{"formula": "CsSrHgI5", "sg": "C2/c, monoclinic", "xc": "r²SCAN+rVV10", "number of electrons in occupied 5p states per Cs atom": 6.0, "VBM-referenced center of mass of the occupied Cs 5p partial DOS [eV]": -7.14, "number of electrons in occupied 5d states per Hg atom": 10, "VBM-referenced center of mass of the occupied Hg 5d partial DOS [eV]": -5.86, "number of electrons in occupied 5p states per I atom": 5.6, "VBM-referenced center of mass of the occupied I 5p partial DOS [eV]": -1.02}
{"formula": "BaCaSe2", "sg": "R-3m", "xc": "r²SCAN+rVV10", "number of electrons in occupied 5p states per Ba atom": 6.0, "VBM-referenced center of mass of the occupied Ba 5p partial DOS [eV]": -12.08, "number of electrons in occupied 4p states per Se atom": 5.4, "VBM-referenced center of mass of the occupied Se 4p partial DOS [eV]": -1.21}
{"formula": "Pt3Cu12Au", "sg": "P4/mmm, tetragonal", "xc": "DFT (r2SCAN)", "number of electrons in occupied 5d states per Pt atom": 9.3, "occupied Pt 5d band center relative to the Fermi level [eV]": -3.16, "number of electrons in occupied 3d states per Cu atom": 9.8, "occupied Cu 3d band center relative to the Fermi level [eV]": -2.53, "number of electrons in occupied 5d states per Au atom": 9.7, "occupied Au 5d band center relative to the Fermi level [eV]": -5.16}
{"formula": "Mn2Ni9Al", "sg": "P4/mmm, tetragonal", "xc": "DFT (r2SCAN)", "number of electrons in occupied 3d states per Mn atom": 5.7, "occupied Mn 3d band center relative to the Fermi level [eV]": -2.57, "number of electrons in occupied 3d states per Ni atom": 8.8, "occupied Ni 3d band center relative to the Fermi level [eV]": -2.12, "number of electrons in occupied 3p states per Al atom": 2.5, "occupied Al 3p band center relative to the Fermi level [eV]": -4.30}